Formula, Symmetry, Case, Method, Remark, Result
Ge2Sn2S3Te, Cm, -, HSE03, -, calculated smallest direct gap 0.355 eV
Co2ZrSi2, I4/mmm, -, mBEEF, -, density of states within about 0.2 eV of the Fermi energy 0.400 states/eV per atom
CdHgSSe, P3m1, "-2.4% biaxial strain in the (0001) plane, other dimensions held", PBEsol+D3(BJ), -, strain energy per atom 12.88 meV/atom; mean biaxial stress (tension positive) -3.400 GPa
Cr3Sr4O10, I4/mmm, +0.8% biaxial strain in the (001) plane, DFT (PBEsol), not the ground state, calculated band gap 0.0 eV